Compound	Symmetry	Case	Theory	Remark	Result
As2O5	C2/c	-	DFT-r2SCAN	-	magnetic moment per atom 0.00 Bohr magnetons per atom
10^19.15 cm⁻³ Zn-doped GaAs from growth at 950 °C and anion share 0.5	-	-	VASP (PBEsol with hybrid band edges)	-	log₁₀ of the hole density in cm⁻³ 19.15; common logarithm of the compensating charge per cubic centimetre 16; log10 concentration at the solubility limit (at./cm³) 20.19; supersaturation in energy terms -0.501 eV
delafossite CuRhO2	-	H interstitial	r2SCAN, against HSE06's band edges	-	EC − ED 1.77 eV; distance of the deepest charge transition level from the closer band edge 0.49 eV
BaBi2O6	P-31m	-	optB86b-vdW	-	E_f -1.49 eV/atom
arsenic-doped silicon (5.7×10¹⁴ cm⁻³) at a strain of +0.11%	-	-	effective-mass theory with HSE06 parameters and dopant level	the next with an even envelope	spacing to the next energy level 5.80 meV
O3c vacancy with Nb and Sr neighbors in ZrO2 under Δμ(O) = −1 eV	-	-	our DFT code (r2SCAN, Freysoldt)	-	thermodynamic trap depth for the first electron 1.23 eV; U_eff 0.405 eV; Eb 2.02 eV
MgNi2	P63/mmc	-	DFT-r2SCAN	-	magnetic moment per atom 0.24 Bohr magnetons per atom
NbNi6Al	Fm-3m	-	DFT-r2SCAN	-	magnetic moment per atom 0.00 Bohr magnetons per atom
BaCuSb	P63/mmc	(11-23)-oriented surface	r2SCAN+rVV10	-	γ_surf 0.87 J m-2
TlF	Pbcm	-	vdW-DF-cx	-	calculated minimum vertical gap of the isolated monolayer minus its band gap 0.00 eV; ionisation energy of a free-standing layer 5.86 eV; vacuum potential step across an isolated monolayer 0.00 eV; calculated band gap increase from bulk to freestanding monolayer 0.77 eV; net sheet magnetisation of a free-standing layer 0 μB per nm²
ZrNF	Pmmn	-	DFT-r2SCAN	-	mean atomic volume 13.0 Å3/atom
BaIn2Te4	P4/nbm	(111)-oriented surface	r2SCAN+rVV10	-	γ_surf 0.43 J m-2
Zr2HgBi2N	P-3m1	-	DFT-r2SCAN	-	mass density 9.60 g/cm^3; decomposition energy ΔEd (compound minus competing phases) 59 meV per atom; cohesive energy per atom 4.30 eV/atom; density of states at the Fermi energy 0.43 per eV per atom
CaPd6Bi	I4/mmm	-	DFT-r2SCAN	-	mean atomic volume 17.2 Å3/atom
Na3Zn2SbO6	C2/m	-	DFT-r2SCAN	-	mass density 5.21 g/cm^3; decomposition energy ΔEd (compound minus competing phases) -14 meV per atom; cohesive energy per atom 3.93 eV/atom
LaPdGe	Imm2	-	DFT-r2SCAN	-	mean atomic volume 21.9 Å3/atom
CsNO2	Cm	-	DFT-HSE06	-	calculated Eg (direct) 4.67 eV
MgCd2I6	P-31m	-	r2SCAN+rVV10	-	E_exfol 12.1 meV Å⁻²
Pr3Pd6Ga2	Im-3m	-	DFT-r2SCAN	-	E_f -0.83 eV/atom
YAl(BO3)2	R-3	-	DFT (LDA)	-	magnetic moment per atom 0.00 Bohr magnetons per atom
CN on the Si face of 3C-SiC(111) at −2.3% strain	-	-	DFT-PBEsol	counted from the hydrogen-terminated face	surface stress change Δτ -3.69 N/m
SrIr3B	Pm-3m	(100) surface	r2SCAN+rVV10	-	γ_surf 1.90 J m-2
Au2InGa2Pb	R3m	(0001)-oriented surface	r2SCAN+rVV10	-	γ_surf 0.54 J m-2
Ca2AgSi	Imma	-	DFT-r2SCAN	-	calculated band gap 0.00 eV